Simulation summary

scalar-relativistic r²SCAN run on Mn + Re system (two neutral atoms in free space), unrestricted formalism, lowest electronic state obtained (remark: spin-contaminated, so the true ground state's may differ) finished: net number of unpaired spins (1.8 Å apart) = 2, net number of unpaired spins (2 Å apart) = 2, net number of unpaired spins (2.2 Å apart) = 2
scalar-relativistic Hartree-Fock run on an isolated pair of neutral Zn and Bi atoms, lowest electronic state found, spin-unrestricted (remark: unlike r2SCAN's) finished: net number of unpaired spins (2.2 Å apart) = 3